First-principles data

## Ru(0001)/amorphous SiO2/Ru(0001) with an excess of 1.1 O atoms nm⁻², Ru atom (bonded to 11 Ru at 2.64 to 2.73 Å and 1 Al at 2.77 Å; bonded to the added Al; 2.0 Å into the electrode from the electrode's outer plane) at Al on Ru's site (in the electrode's outer plane) in a stack
LAK ΔSCF on r2SCAN geometries results
remark: atoms' shifts narrowly missed their lab check; one small model of the interface
difference of the Ru 3d binding energy from that of gaseous RuO4 (the solid's counted from the Fermi level, and the gas's from the vacuum level): -15.38 eV
core-level Ru 3d binding-energy shift (relative to the mean line inside the electrode without the defect): -0.16 eV

## CH3OH(ad) → CH2OH(ad) + H(ad) on Mo(110) with toluene precoverage 1.1 nm⁻², A = 1.75 nm²
optB88-vdW//rev-vdW-DF2 results
remark: not checked against measurements
reaction energy (each species adsorbed separately): -0.28 eV